Computed values

## BaMnP2S8 (space group P-3)
HSE results
electron effective mass: 1.35 m0

## ZrBrCl (space group P21/m, no. 11), two-dimensional crystal, 2 ML
r²SCAN+D3(BJ)-ATM results
remark: doubtful
electron effective mass: 0.55 m0

## TlCs2Cl5 (space group I4mm, no. 107)
r²SCAN results
electron effective mass: 0.70 m0

## Bi2NiF8 (space group C2/m, no. 12)
r²SCAN+rVV10 results
remark: not the ground state; doubtful
electron effective mass: 7.81 m0

## CsRb4Br5 (space group I4/mmm)
mBEEF results
electron effective mass: 0.42 m0

## WSSe (space group Pnma, no. 62), two-dimensional crystal, 3 ML
rVV10 results
remark: doubtful
electron effective mass: 0.60 m0

## MoW2S4Te2 (space group Cm, no. 8)
r²SCAN+rVV10 results
electron effective mass: 0.62 m0

## AlAuZr (space group F-43m, no. 216)
HSE results
electron effective mass: 0.33 m0

## ordered In0.5Ga0.5Se (space group Pmma, no. 51)
HSE06+D3 results
electron effective mass: 0.15 m0

## HfSiO4 (space group I41md, no. 109)
r²SCAN+rVV10 results
electron effective mass: 1.41 m0

## GaInS3 (space group Cmc21, no. 36), two-dimensional crystal, layer count 1
PBEsol+D3(BJ) results
electron effective mass: 0.36 m0

## Bi5Sb3S12 (space group Pm)
r²SCAN+D3(BJ) results
electron effective mass: 0.58 m0

## AlIn3S4 (space group Pm)
GGA-PBEsol results
electron effective mass: 0.32 m0

## AlB2AsPSb (space group Cm)
r²SCAN results
remark: doubtful
electron effective mass: 0.39 m0

## Ga2In2S3Se (space group Cm, no. 8)
EV93 results
electron effective mass: 0.23 m0

## chalcopyrite CdSiSb2
HSE12 results
electron effective mass: 0.06 m0